First-principles data

Crystal & Symmetry & System & Functional & Remark & Result \\
\hline
Cu3AlGa2Te6 & P31m & - & PBEsol & - & DOS within ~0.4 eV of E$_{F}$ 0.248 states/eV per atom; G$_{VRH}$ 17.84 GPa; E$_{Hill}$ 48.22 GPa; Γ-point frequency of the computational cell's topmost phonon branch 335.0 1/cm; energy of mixing ΔE$_{mix}$ (reference states: CuGaTe$_{2}$ and CuAlTe$_{2}$, both in space group P3m1) -0.608 meV per atom; Voigt-Reuss-Hill Poisson ratio ν$_{VRH}$ 0.351 \\
GaMo$_{6}$Si & Pm$\bar{3}$ & - & HSE06 & - & DOS within ~0.4 eV of E$_{F}$ 0.386 states/eV per atom \\
Mg$_{5}$Ca$_{2}$As$_{3}$N$_{2}$ & I4/mmm & Sn on the As site (Sn$_{As}$) (12-fold site), substituted fraction x = 1/12 & PBEsol & - & DOS within ~0.4 eV of E$_{F}$ 0.325 states/eV per atom \\
PbTa$_{8}$ & I4/mmm & - & OFR2 & doubtful: the cell's symmetry or starting geometry may have kept it from a lower structure & DOS within ~0.4 eV of E$_{F}$ 0.948 states/eV per atom \\
ordered Cu$_{2}$Si$_{0.25}$Ge$_{0.75}$ & I4mm & - & r2SCAN & - & DOS within ~0.4 eV of E$_{F}$ 0.319 states/eV per atom; energy of mixing ΔE$_{mix}$ (reference states: Cu$_{2}$Ge and Cu$_{2}$Si, both in space group P4/nmm) 3.475 meV per atom \\
A15 PtNb$_{3}$ & - & Ge on the Nb site (Ge$_{Nb}$), substituted fraction x = 1/24 & HSE06 & - & DOS within ~0.4 eV of E$_{F}$ 0.710 states/eV per atom \\
δ-WN & - & As on the W site (As$_{W}$), substituted fraction x = 1/18 & r2SCAN & - & DOS within ~0.4 eV of E$_{F}$ 0.471 states/eV per atom \\
MgIrRhAl & F-43m & neutral Al-on-Ir antisite, 32-atom cell & r²SCAN+D3(BJ)-ATM & - & DOS within ~0.4 eV of E$_{F}$ 0.213 states/eV per atom \\
ZnCu$_{3}$ & I4/mmm & Li on the Zn site (Li$_{Zn}$), substituted fraction x = 1/9 & r2SCAN & - & DOS within ~0.4 eV of E$_{F}$ 0.275 states/eV per atom \\
NbTiCN & P$\bar{6}$m2 & P on the C site (P$_{C}$) (next to 5 Nb), with 16.7% phosphorus & PBEsol & - & DOS within ~0.4 eV of E$_{F}$ 0.475 states/eV per atom \\
NiCu2Al & Cm & neutral Cu vacancy (next to 3 Al and 9 Cu), 36-atom cell & HSE06 & - & DOS within ~0.4 eV of E$_{F}$ 0.307 states/eV per atom \\
CuCa$_{2}$O$_{3}$ & Immm & - & AM05 & - & DOS within ~0.4 eV of E$_{F}$ 0.130 states/eV per atom \\
BiSrAs & Cmcm & neutral Sr monovacancy (V$_{Sr}$), 30-atom simulation cell & HSEsol & doubtful & DOS within ~0.4 eV of E$_{F}$ 0.325 states/eV per atom \\
rock-salt ScSe & Fm$\bar{3}$m & Ta on the Sc site (Ta$_{Sc}$), substituted fraction x = 1/16 & LDA & - & DOS within ~0.4 eV of E$_{F}$ 0.642 states/eV per atom \\
AuCuSn2 & P1 & neutral Sn-on-Cu antisite (site 1 of 3), 24-atom cell & PBEsol & - & DOS within ~0.4 eV of E$_{F}$ 0.381 states/eV per atom \\
Al$_{3}$Cu$_{2}$Ni & P4/mmm & Au on the Cu site (Au$_{Cu}$), substituted fraction x = 1/8 & r²SCAN+rVV10 & - & DOS within ~0.4 eV of E$_{F}$ 0.219 states/eV per atom \\
Ir$_{3}$Fe & P4/mmm & - & r2SCAN & - & DOS within ~0.4 eV of E$_{F}$ 0.894 states/eV per atom; largest local spin magnetic moment μ$_{spin}$ 3.089 Bohr magnetons \\
In$_{2}$CuPd$_{9}$ & P4/mmm & neutral Pd monovacancy (V$_{Pd}$) (site 4 of 4), 24-atom simulation cell & BEEF-vdW & - & DOS within ~0.4 eV of E$_{F}$ 0.773 states/eV per atom \\
Hf$_{6}$N$_{2}$O & P$\bar{3}$1m & - & r²SCAN+SOC & - & DOS within ~0.4 eV of E$_{F}$ 0.595 states/eV per atom \\
Al$_{4}$Pd$_{2}$RuLa & R$\bar{3}$m & - & optB88-vdW & - & DOS within ~0.4 eV of E$_{F}$ 0.414 states/eV per atom \\
VMoTa$_{3}$Se$_{10}$ & R3m & neutral Se monovacancy (v$_{Se}$) (site 2 of 10), 45-atom simulation cell & rVV10 & - & DOS within ~0.4 eV of E$_{F}$ 0.575 states/eV per atom; spin polarisation of the electronic states near the Fermi level 4.14 %; total spin magnetic moment of the cell 1.986 Bohr magnetons; largest local spin magnetic moment μ$_{spin}$ 0.624 Bohr magnetons \\
HfY$_{2}$N$_{3}$ & P$\bar{3}$m1 & neutral C interstitial (C$_{i}$), 24-atom simulation cell & MS-B86bl & - & DOS within ~0.4 eV of E$_{F}$ 0.150 states/eV per atom \\
Ta3TiV2C6 & P3m1 & B substituting for C (site 2 of 6), 1 in 24 & r2SCAN & doubtful: the cells may differ in a second way, such as a distortion that only some of them made, so their differences needn't come from the stated change & DOS within ~0.4 eV of E$_{F}$ 0.372 states/eV per atom \\
Al$_{3}$NiPt$_{2}$Hf$_{3}$ & P31m & neutral Pt monovacancy (V$_{Pt}$), 27-atom simulation cell & r²SCAN-L & - & DOS within ~0.4 eV of E$_{F}$ 0.387 states/eV per atom \\